Calculated properties

At the hybrid DFT (HSE06) level, Fe on Ga's site next to Mg on Ga's site in β-Ga2O3 (C2/m) (charge +1, spin 3/2, on the Ga site with 6 O at a mean 2.00 Å and the Ga site with 6 O at a mean 2.00 Å, about C1 symmetry, nucleus: O with 1 Fe at 1.91 Å, 2 Ga at 1.91 to 2.07 Å and 1 Mg at 2.20 Å, 1.91 Å from the atom with the most spin) (remark: the ground state is unsure) shows an oxygen-17 hyperfine interaction tensor eigenvalue closest to zero of 5.14 MHz, an oxygen-17 hyperfine interaction tensor eigenvalue with the middle absolute value of -6.25 MHz, a principal component of A(¹⁷O) with the largest absolute value of -8.80 MHz and a core correction A<sub>1c</sub> to the ¹⁷O Fermi-contact hyperfine coupling of -1.01 MHz.
At the r²SCAN with semicore states level, an O atom (bonded to 2 In and 1 Ga at 1.79 to 2.17 Å) in amorphous indium gallium oxide with an atomic In:Ga ratio of 1:1 (defect-free, quenched sample 6) (remark: such values missed their lab check; a learned potential made the glass) shows a ¹⁷O NMR quadrupolar coupling parameter C_Q of 5.35 MHz.
At the RPBE on r²SCAN+rVV10 geometries level, the TiN/o-ZrO<sub>2</sub>/TiN stack in short circuit ((001)-oriented Pca2_1 film, Ti-terminated (111) electrodes) (8 cation planes thick, rock-salt TiN strained to fit the film, abrupt single-domain model, polarization counted from cubic fluorite, with 1/2 O removed and 1/2 F added for each outermost cation at its top interface, polarized toward the top interface) (remark: not checked against measurements) shows an out-of-plane electric field in the film (negative when opposite to the polarization) of -0.8 MV/cm.
At the HSE06 on r²SCAN geometries level, an interstitial Pt in organosilicate glass (SiCOH) with CH<sub>2</sub> making up a quarter of the inter-silicon bridges (charge 0, mean over cells) (remark: not checked against measurements; the glass is a bond-switching model; a lower path may be missing) shows a migration energy barrier to a distance of 10 Å, referenced to the lowest site of 1.99 eV.
According to DFT (r2SCAN), P substituting for Si at the coincidence interface of tetragonal WSi<sub>2</sub>(110) with N-terminated TiN(111) (substituting on the most open Si site, one solute atom per 0.71 nm², matched at 4:9 surface cells, rotated by 0.2°, TiN strained by 1.2% and 0.4%) (remark: not checked against measurements; an idealized interface, with no sites tried inside the TiN) has a solute segregation energy, referenced to a substitutional site in bulk WSi<sub>2</sub> (negative values favour segregation) of -0.54 eV.
At the r²SCAN on r²SCAN+rVV10 geometries level, a Mo atom (bonded to O and 4 Cl, and to O of the surface) of intact adsorbed MoOCl4 on 0.5 ML O(3-fold hollow)/Mo(110)-(2×1) (coverage 0.89 per nm²) (remark: partly dissociated, with a bond stretched by over 18%; at best metastable, as a reacted form is lower) shows an atoms-in-molecules (AIM) charge on Mo in the ground state of 1.92 e, a net Bader charge of the core-ionized molybdenum atom, core-hole charge included of 1.62 e, a local spin moment m<sub>s</sub>(Mo) in the ground state of 1.56 μ_B, an on-site spin magnetic moment μ<sub>s</sub> of Mo (XPS final state, with core hole) of 2.21 μ_B and a Bader electron gain ΔN of the adsorbate in response to core ionization (overestimates the transferred charge) of 1.05.
At the LAK on r²SCAN geometries level, an In atom (bonded to 5 O; 3.46 Å from the defect) at interstitial H (charge -1; as H on metal; nearest metals Zn at 1.6 Å, In at 2.4 Å, Ga at 2.9 Å, In at 3.0 Å and In at 3.0 Å) in amorphous phase of In-Ga-Zn-O with 4:1:1 cation stoichiometry (remark: such values missed their lab check, which had only other elements; a learned potential made the glass; usually not the lowest form at this charge) shows a C_Q (e²qQ/h) of ¹¹⁵In of -211 MHz.
At the DFT (r2SCAN) level, B on Ga's site next to B on Ga's site in wurtzite GaN (P63mc) (charge +1, C1 symmetry, local vibrational mode: the highest of 13 found about its light atoms) (remark: further local modes may be missing) shows a fraction of the mode's kinetic energy on the defect B atom that is closer to its nearest N of 0.68, a kinetic energy distribution (KED) fraction for the more strongly contributing of 2 N atoms located 1.52 Å from the defect B of 0.14, a mode kinetic energy fraction on N at 1.52 Å from the defect B atom (lower value of 2 such neighbors) of 0.12 and a vibration angle from the c-axis for the defect B atom that is closer to its nearest N neighbor of 88 °.
According to r²SCAN+rVV10, the reaction La-O + NH3 → La-NH2 + H-O of one molecule with one La-O bond in a-La<sub>2</sub>O<sub>3</sub> (at one 2.46 Å bond picked as typical, with the attacked La bonded to 7 O, and the leaving O to 4 La at angles of 104°, 106° and 135° to the bond, in the product) (remark: a learned potential made the glass; other bonds change too; the attacked bond doesn't fully break) has a leaving-group distance d(La–O_lg) at the attacked La of 2.65 angstrom, a d(La–N) between the attacked atom and the N from the molecule of 2.79 angstrom, a distance between the attacking molecule's nitrogen and the transferring hydrogen of 3.81 angstrom and a r(leaving O···transferred H) of 0.99 angstrom.
According to hybrid DFT (HSE06), a germanium vacancy (V_Ge) in the vicinity of the Ge(001)-HfO<sub>2</sub> interface (3.2 Å into the Ge from interface 1, the upper (001) face of Ge against HfO2, at a site bonded to 4 Ge) (remark: one site in one model; one charge is only metastable; includes a wider rearrangement of the stack; not converged with the cell's size; an unsure charge correction; this method missed its lab check; includes rebonding) has a mass-weighted structural difference between the equilibrium geometries in charge states +1 and -1 of 40.6 amu^½ Å.
At the r²SCAN+rVV10 level, the band of the Si-O stretch of OH bonded to Si (mixed with the motion of the slab's own bonds; 2 modes per cell) at the reacting site before the step O-HfCl3* + iPrOH → O-HfCl2(OiPr)* + HCl (earlier: HfCl4 binds at O-H and loses Cl as HCl) on (101)-oriented alpha-cristobalite SiO<sub>2</sub> with 4.9 Q3 Si-OH surface sites per nm² (1.6 nm² cell) (remark: such values missed their lab check in r2SCAN+rVV10) shows a position of the band's lowest-lying mode in the harmonic approximation of 967 cm-1, an ω<sub>harm</sub> (highest mode of the band) of 988 cm-1, a harmonic vibrational wavenumber for light polarised along the surface normal of 973 cm-1 and a harmonic wavenumber ν̃ probed by an in-plane electric field of 983 cm-1.
According to rev-vdW-DF2 on r²SCAN+rVV10 geometries, the reaction In-O + NH3 → In-NH2 + H-O of one molecule with one In-O bond in a-In<sub>2</sub>O<sub>3</sub> (at one 2.21 Å bond picked for a low transition state, with the attacked In bonded to 5 O, and the leaving O to 4 In at angles of 86°, 94° and 146° to the bond) (remark: not checked against measurements; a learned potential made the glass; other bonds change too; the search is unsure in glasses with a metal; counted from a lower form of the glass) has a reactant complex energy with respect to the isolated molecule and the empty glass of 0.74 eV.
According to ωB97M-V/SMD//B3LYP-D4 with 12 explicit outer waters, the monocation [Pd(C<sub>2</sub>H<sub>8</sub>N<sub>2</sub>)(OH)(H<sub>2</sub>O)]⁺ in water solution (square planar, singlet, ligand bound by 2 amine N; ligand, in any protonation state: ethylenediamine) has a sum of IAO charges on the outer-shell water molecules of 0.04 e.
According to ωB97M-V/C-PCM//B3LYP-D4, Ge–Si bond oxidation in GeH(OH)<sub>2</sub>-SiH<sub>3</sub> (SiGe cluster model) by aqueous H<sub>2</sub>SO<sub>5</sub> (3 further explicit waters, etchant at 1 mol/L, its parts already together, multistep oxidation) (remark: this method missed its lab check) has a relative free energy of the product complex (PC) at 25 °C, with the sum of the isolated reactants set to zero of -453.4 kJ/mol.
According to DFT (r2SCAN), an O atom (bonded to 3 In; 1.67 Å from the defect) at interstitial H (charge +1; as a hydroxyl; nearest metals In at 2.3 Å, In at 2.6 Å, In at 2.7 Å, In at 2.7 Å and Ga at 3.0 Å) in amorphous indium gallium oxide with an atomic In:Ga ratio of 2:1 (remark: such values missed their lab check; a learned potential made the glass) has a ¹⁷O NMR quadrupolar coupling parameter C_Q of 4.46 MHz and a η (EFG) of 0.27.
According to r²SCAN-D4/SMD//B3LYP-D4, SiH(CH<sub>3</sub>)<sub>2</sub>(OSiH<sub>3</sub>) + H<sub>2</sub>O → SiH(OH)(CH<sub>3</sub>)<sub>2</sub> + SiH<sub>3</sub>(OH) (in water) (undissociated molecules at 1 mol/L in pure water, no explicit solvent) (remark: checked against only a few measurements) has a Gibbs free energy of reaction at 25 °C of 6.0 kJ/mol.
According to PBEsol on HSE06 geometries, the W–S complex (W<sub>Hf</sub>–S<sub>O</sub>) in monoclinic hafnia (P2<sub>1</sub>/c) (charge +1, spin 1/2, on the O site with 4 Hf at a mean 2.20 Å, about C1 symmetry, nucleus: Hf with 7 O at 2.05 to 2.24 Å, 3.42 Å from the atom with the most spin) has a N↑ − N↓ in the atom's Voronoi cell of 0.008 electrons.
At the DFT (r2SCAN) level, an additional zirconium atom in the amorphous HfO<sub>2</sub> matrix (charge 0, mean over cells' lowest sites) (remark: a learned potential made the glass; charge or spin leaves the guest in some cells) shows an electrons lost by Zr according to Bader charge analysis of 1.92 e and a total spin moment M<sub>tot</sub> of 0.0 μ_B.
According to hybrid DFT (HSE06), a K interstitial defect in c-boron arsenide (in the lowest form on its migration path) (remark: not checked against measurements) has a one third of the trace of the isotropic elastic dipole tensor, Tr(P)/3, in the +1 charge state with the Fermi energy at the valence-band edge (positive if the defect expands the lattice) of 27.7 eV.
At the DFT (r2SCAN) level, one additional B atom incorporated in an amorphous W<sub>2</sub>N matrix (in one cell, at the highest saddle of the easiest endless path, with nearby atoms W 1.99, W 2.09, W 2.16, W 2.21 Å away, without zero-point energy) (remark: not checked against measurements; for H in metallic glasses such barriers are mostly above the measured ones; a learned potential made the glass) shows an activation energy of permeation per atom, relative to α-rhombohedral B of 2.03 eV.
At the LAK on r²SCAN geometries level, Zn<sub>2</sub>SnO<sub>4</sub> (P<sub>4122</sub>) doped with 1.5×10^21 cm^-3 In on Zn sites (6.25% substitution) (periodic array of neutral dopants, site beside 6 O, at the undoped r2SCAN lattice, site symmetry 2, no spin-orbit coupling) (remark: not checked against measurements; another form is close in energy, and other methods may prefer it) shows an E<sub>F</sub> − E<sub>C</sub> of 1.363 eV.
According to ωB97M-V/C-PCM//B3LYP-D4, the aqueous cleavage of the Si-O bond of Si(CH3)(OH)2-OH (a cluster model of a low-k organosilicate) by water (3 further explicit waters, in pure water, associative path) (remark: this method missed its lab check) has an effective activation Gibbs energy at 25 °C (maximum rise above the lowest preceding minimum, reactants included) of 120.3 kJ/mol and a decadic logarithm of the Eyring–Polanyi rate per bond in s⁻¹ at 25 °C in neat water of -8.3.
At the RPBE//rev-vdW-DF2 level, CH<sub>3</sub>OH* dissociation into CH<sub>3</sub>O* + H* on the Ir(211) surface at an acac coverage of 1.6 nm⁻² (1.82 nm² cell, acac: acetylacetonate) (remark: the layer has a lower arrangement that the search missed; the barrier may be too high, as the path starts above the reactants' lowest state; the search may have missed a lower arrangement of the layer) shows an E<sub>TS</sub> − E<sub>IS</sub>, with the adsorbed reactant as initial state of 0.58 eV and an E<sub>a</sub> of the reverse step, with the products adsorbed apart as the reference of 1.14 eV.
According to r²SCAN+rVV10, Ti(NMe2)4 adsorbed on bare GaAs(110) (coverage 0.74 per nm², intact) has a Q<sub>Bader</sub>(adsorbate), net of 0.08 e and a shift in the local vacuum level above the surface upon adsorption of -1.50 eV.
At the optB88-vdW//rev-vdW-DF2 level, CH<sub>3</sub>NC(CH<sub>2</sub>)NCH<sub>3</sub> on θ-CuAl<sub>2</sub>(101), Al/Cu termination (remark: the same calculation in rev-vdW-DF2 missed its lab check) shows a ΔE<sub>form</sub> with CH<sub>4</sub>, NH<sub>3</sub> and H<sub>2</sub> gases as the energy reference of 3.42 eV.
At the r²SCAN+rVV10 level, monolayer Al<sub>2</sub>SeTe<sub>2</sub> in the α-In<sub>2</sub>Se<sub>3</sub> structure with atomic sequence Te–Al–Se–Al–Te from bottom to top (relaxed from a polar start, fourfold metal below and sixfold above) shows a lattice parameter of 4.012 angstrom.
At the RPBE level, nickel trialuminide (Pnma) (cementite-type structure, axes c < a < b, in shear on (010) along [100], other stresses relaxed) shows a true shear stress at a shear strain of 1.4% of 0.89 GPa, a true shear stress at a shear strain of 3.5% of 2.21 GPa, a true shear stress at a shear strain of 7% of 4.41 GPa, a true shear stress at a shear strain of 10.5% of 6.53 GPa, a true shear stress at a shear strain of 14% of 8.05 GPa and a true shear stress at a shear strain of 17.5% of 8.95 GPa.
According to DFT (r2SCAN), Si hopping between interstitial positions in molybdenum phosphide (P-6m2) has a Q<sub>B</sub>(Si, TS) from Bader charge analysis of 1.39 e, a Si magnetic moment at the saddle point of 0 μ_B, a V<sub>rel</sub> (saddle point) of 16.7 Å^3, a nearest silicon-phosphorus distance at the transition state of 2.22 angstrom and a nearest silicon-molybdenum distance at the transition state of 2.29 angstrom.
According to ωB97M-V//r²SCAN+rVV10, the ligand transfer F* + Al(C2H5)3 → C2H5* + AlF(C2H5)2, which hands C2H5 to a top Al atom (originally bonded to 6 F) on α-AlF3(01-12) at its sixfold site (1.92 nm² cell) (remark: not checked against measurements; the product has a lower form) has a ΔE<sub>r</sub> from the lowest-energy bound state found to the separated products of 3.08 eV.
According to rev-vdW-DF2, an ordered monolayer of the phosphonic acid C11H23O3P (R-PO(OH)2 → RPO3H* + ½ H2, R = undec-10-enyl) on clean tungsten (110) surface (3.54 molecules per nm², 1 per cell) (remark: this kind of calculation missed its lab check; such tilts were far too large) has a cant angle of the chains from the surface normal of 52 °.
According to r²SCAN ΔSCF on r²SCAN+rVV10 geometries, a C atom (in C8H25N4Zr; bonded to 3 H and N; one of 8 alike) of reacted Zr(NMe2)4 (turned into C8H25N4Zr (with H from the slab, on O)) on β-Si<sub>3</sub>N<sub>4</sub>(0001) surface with 6.0 OH and 6.0 NH groups per nm² (coverage 0.67 per nm²) (remark: its lab check passed, but had no case like this; the surface is metastable, as it has a lower form; other products may be lower) has a C 1s BE (vs. E<sub>vac</sub> of the adsorbate-free surface, one-point calibration to experiment) of 291.03 eV.
At the PBEsol on HSE06 geometries level, a Tc substitutional on Ti in rutile titanium dioxide (P4<sub>2</sub>/mnm) (charge +1, spin 1, about C2 symmetry, nucleus: Ti with 6 O at 1.93 to 1.99 Å, 3.58 Å from the atom with the most spin, mean of 2 alike) shows a N↑ − N↓ in the atom's Voronoi cell of 0.026 electrons.